{"compound": "Si(100)-(2×1), with one H on each dimer atom", "system": "reaction Si-H* + Si(nPr)Cl3 → Si-Si(nPr)Cl2* + HCl (ligand exchange on a hydrogen-ended surface), 1.18 nm² cell", "method": "RPBE//r2SCAN+rVV10", "remark": "not checked against measurements", "binding energy before reaction (negative if bound) [eV]": 0.24, "reaction energy with both reactants and products at infinite separation [eV]": 1.11, "reaction energy to the adsorbed product state, referenced to the separated reactants, before desorption [eV]": 1.12, "E_des of the gaseous product [eV]": -0.02}
{"compound": "amorphous InGaZnO4 generated with a cooling rate of 270 K/ps", "system": "Ga atom (bonded to 4 O at 1.79 to 1.89 Å) (the higher in coupling of 2 such), pristine structure from quench run 2", "method": "HSE06 on r2SCAN geometries", "remark": "such values missed their lab check; a learned potential made the glass; the sign means little, as η is near 1", "⁷¹Ga quadrupole coupling C_Q (eQV_zz/h) [MHz]": 24.4}
{"compound": "a-HfO2 with OH coverage of 6.7 nm⁻²", "system": "Ga atom (bonded to 3 C, and to O of the surface) of intact adsorbed GaEt3, adsorption density 0.84 nm⁻²", "method": "r2SCAN+rVV10", "remark": "one small patch, and a learned potential made the glass", "r(Ga-C) [angstrom]": 2.00, "d(Ga–O_surf) [angstrom]": 2.07, "z coordinate relative to the highest non-hydrogen atom of the slab without adsorbate [angstrom]": 0.4}
{"compound": "amorphous SiO2 with 4.1×10¹⁴ OH/cm²", "system": "reaction O-H* + HfCp2Me2 → O-Hf(C5H5)2Me* + CH4 (HfCp2Me2 = bis(cyclopentadienyl)dimethylhafnium) at a full inhibitor layer of acetic acid (bound by AcOH + OH* → C2H3O2* + H2O; 3.4 per nm²), cell footprint 1.45 nm², gas pressure set to 10 Pa", "method": "transition-state theory on optB88-vdW//r2SCAN+rVV10", "remark": "not checked against measurements; one patch of a glass that a learned potential made; the slab has a lower form; with estimated vibrations", "log10 of the surface reaction rate constant relative to the adsorbed state, k in s⁻¹, T = 250 °C": -3.1}
{"compound": "gas-phase activation of HCl by Ir(acac)(CO)2 to give the oxidative-addition product IrH(acac)Cl(CO)2", "system": "acac: acetylacetonate", "method": "transition-state theory with Eckart tunneling on ωB97M-V//ωB97X-D3(BJ)", "remark": "this method missed its lab check on rates; may be far slower at low pressure", "decadic logarithm of the fraction of reactive collisions in the infinite-pressure limit at 100 °C": -15.0, "decadic logarithm of the fraction of reactive collisions in the infinite-pressure limit at 200 °C": -12.7, "decadic logarithm of the fraction of reactive collisions in the infinite-pressure limit at 300 °C": -11.1, "decadic logarithm of the fraction of reactive collisions in the infinite-pressure limit at 400 °C": -10.0}
{"compound": "CC(C)O* → CCO* + C* on Mo(110)", "method": "harmonic transition-state theory on optB88-vdW//rev-vdW-DF2", "remark": "the same calculation in rev-vdW-DF2 missed its lab check on barriers", "200 °C forward rate constant, log10(k/s⁻¹)": 6.8, "300 °C forward rate constant, log10(k/s⁻¹)": 8.1, "400 °C forward rate constant, log10(k/s⁻¹)": 9.0, "log10 of the reverse rate coefficient in s⁻¹ per surface site at 300 °C, for unit coverages of the reacting species": 1.3}
{"compound": "Br/Cu(110) with 11.2 Br atoms nm⁻² adsorbed on the originally clean surface", "system": "removal of one surface atom as CuBr2(g), 0.72 nm² slab cell", "method": "r2SCAN+rVV10", "remark": "not checked against measurements; a rebuilt layer, which a real surface needn't reach; an upper bound", "ΔE_rem (minimum over sites found, any ligands supplied by the surface) [eV]": 1.63}
{"compound": "bare Ru(0001)", "system": "reaction RuO4 → RuO3* + O* at a full inhibitor layer of pyridine (bound by pyridine → pyridine*; 2.5 per nm²), 1.57 nm² cell, gas at 10 Pa", "method": "transition-state theory on rev-vdW-DF2//r2SCAN+rVV10", "remark": "not checked against measurements; an unconfirmed saddle; its electronic state is in doubt; other bonds change too; with estimated vibrations", "log10(k_−1/s⁻¹) for the reverse step at 250 °C": 10.1, "base-10 logarithm of the reactive sticking coefficient, 250 °C": 0.0}
{"compound": "antiparallel bilayer of Bi2Se3 on InSe in AbbA CbAcB stacking", "system": "stacking sequence read from the bottom up, capital letters denote anions, lattice-matched by strain", "method": "optB86b-vdW", "remark": "not checked against measurements", "E_VBM − E_vac (top side) [eV]": -5.724, "E_CBM w.r.t. the vacuum above the top surface [eV]": -5.029}
{"compound": "CsCl-type RuAl Σ3 (112)[1-10] symmetric tilt boundary with Ni replacing Al", "system": "number of solute atoms per unit GB area = 2.29 nm⁻²", "method": "r2SCAN + Landauer transport", "remark": "this method missed its lab check on pure metals' clean boundaries; a lower, rearranged form isn't counted; may not be converged", "segregation-induced change in GB specific resistance [fΩ m²]": 0.264, "areal resistance [fΩ m²]": 0.919, "mean reflection coefficient for electrons [%]": 55.7, "Landauer conductance divided by cross-sectional area [×10¹⁵ S/m²]": 0.6059}
{"compound": "cubic ScN", "space_group": "Fm-3m", "system": "anion-plane coherent twin interface on (111), image separation of 28 Å", "method": "HSE06 on r2SCAN geometries", "remark": "not checked against measurements", "theoretical band gap of the unfaulted crystal [eV]": 0.916}
{"compound": "beta-Si3N4", "space_group": "P63/m", "system": "Sb on Si's site, charge 0, spin 1/2, about Cs symmetry, nucleus: N with 3 Si at 1.75 Å, 2.92 Å from the atom with the most spin", "method": "HSE06", "remark": "this charge is never the stable one", "nitrogen-14 hyperfine interaction tensor eigenvalue closest to zero [MHz]": 5.70, "nitrogen-14 hyperfine interaction tensor eigenvalue with the middle absolute value [MHz]": 5.72, "principal ¹⁴N hyperfine coupling constant of largest magnitude [MHz]": 10.5, "core spin-polarisation contribution to the ¹⁴N Fermi contact term [MHz]": -1.34}
{"compound": "*CH3N(C)CH2C + *O → *CH3N(C)CHC + *OH on Ni(111)", "method": "harmonic transition-state theory on RPBE//rev-vdW-DF2", "log10 of the forward rate coefficient in s⁻¹ per surface site at 200 °C, for unit coverages of the reactants": 1.2, "log10 of the forward rate coefficient in s⁻¹ per surface site at 300 °C, for unit coverages of the reactants": 3.2, "log10 of the forward rate coefficient in s⁻¹ per surface site at 400 °C, for unit coverages of the reactants": 4.7, "log10 of the reverse rate coefficient in s⁻¹ per surface site at 300 °C, for unit coverages of the reacting species": 4.7}
{"compound": "4H-SiC", "space_group": "P63mc", "system": "interstitial Ta, 4H polytype, charge 0, spin 1/2, about C3v symmetry, nucleus: Si with 4 C at 1.78 to 2.01 Å and 1 Ta at 2.25 Å, 2.25 Å from the atom with the most spin, mean of 3 alike", "method": "PBEsol on HSE06 geometries", "remark": "the isotropic part lacks core polarization", "²⁹Si isotropic hyperfine coupling constant [MHz]": 5.05, "b(²⁹Si) (A∥ = a + 2b) [MHz]": -1.97}
{"compound": "amorphous Al2O3 with 7.2×10¹⁴ OH/cm²", "system": "reaction MoOF4 → MoOF3* + F* at a full inhibitor layer of (dimethylamino)trimethylsilane (bound by SiMe3(NMe2) + H* → SiC3H9* + C2H7N; 2.7 per nm²), cell footprint 1.11 nm², gas pressure set to 10 Pa", "method": "transition-state theory on rev-vdW-DF2//r2SCAN+rVV10", "remark": "not checked against measurements; from a constrained structure, not a true saddle; one patch of a glass that a learned potential made; the slab has a lower form; with estimated vibrations", "log10 of the surface reaction rate constant relative to the adsorbed state, k in s⁻¹, T = 400 °C": 4.1}
{"compound": "amorphous In-Ga-Zn oxide (In:Ga:Zn = 2:1:2)", "system": "Ga atom (neighbours O at 1.83, 1.88 and 1.89 Å; nearest metal Zn at 2.84 Å; 1.58 Å from the defect) with the most spin in its sphere at an O vacancy (charge +1; the missing O was bonded to 1 In and 2 Ga; nearest metals Ga at 1.6 Å, Ga at 2.0 Å, In at 2.5 Å, Zn at 3.4 Å and Zn at 3.5 Å)", "method": "r2SCAN", "remark": "a learned potential made the glass; the structure isn't a minimum in HSE06; it may ionize in a larger cell; this form is never the stable one in HSE06", "s-orbital spin population in the atom's PAW sphere [electrons]": 0.139, "p-orbital spin population in the atom's PAW sphere [electrons]": 0.128, "d component of the site-projected spin magnetisation (PAW sphere) [electrons]": 0.001}